Computed values

AuCd5Li6 (Immm, orthorhombic)
functional: r²SCAN
450 nm reflectance: 83 %
550 nm reflectance: 80 %
633 nm reflectance: 81 %
650 nm reflectance: 81 %

BaCuInSe3 (Cmcm, orthorhombic)
functional: r²SCAN+rVV10
magnitude of the Cu quadrupole coupling constant: 7.89 MHz
highest NQR transition frequency for Cu: 4.23 MHz
In-site Vzz: 3.36 ×10²¹ V/m²
ηQ(In): 0.53
magnitude of the In quadrupole coupling constant: 62.6 MHz
highest NQR transition frequency for In: 10.2 MHz

SrNiO3 (Pm-3m)
functional: r²SCAN+U
spin polarisation P(EF): 100 %

Ca2MnIr3Ge4 (P-4m2)
functional: r²SCAN
incompressibility: 124 GPa

F6Fr2Tc (Fm-3m, cubic)
functional: r²SCAN
splitting between the top valence band and the next same-spin band: 0.00 eV
energy separation between the spin-up and spin-down valence-band maxima: 2.81 eV

BiCa2InSb (P21/m, monoclinic)
functional: HSE
calculated band gap including spin-orbit coupling: 0.00 eV

BGeMo2 (P63/mmc, hexagonal)
functional: r²SCAN
N(EF): 0.43 per eV per atom

Cu2KP2Th (P-3m1, trigonal)
functional: r²SCAN
ρλ along the worst axis: 268 ×10⁻¹⁶ Ω m²

Pd6TaTe (P4/mmm, tetragonal)
functional: r²SCAN
Ta 5d partial density of states at the Fermi level per eV per Ta atom: 0.55
Pd 4d partial density of states at the Fermi level per eV per Pd atom: 0.28
Te 5s partial density of states at the Fermi level per eV per Te atom: 0.052
Te 5p partial density of states at the Fermi level per eV per Te atom: 0.81

FeLi4Ni3O16P4 (Pm, monoclinic)
functional: r²SCAN+U
average volume per atom: 9.9 A^3/atom

CsSmP4O12 (P21/c)
functional: HSE
remark: 4f levels left out
calculated smallest direct band-gap energy Eg,dir: 7.60 eV

Ag4PdZn15 (P4/mmm, tetragonal)
functional: r²SCAN
unscreened Drude plasma frequency ħω_p: 8.33 eV
minimum unscreened ħω_p over polarizations: 8.06 eV
ħω of the lowest plasmon: 11.53 eV
quasi-static Q_LSPR (−ε1/ε2) at 633 nm: 1.2
percentage of solar radiation absorbed by an opaque slab: 19 %
luminous transmittance T_lum for a 10 nm thin film: 20 %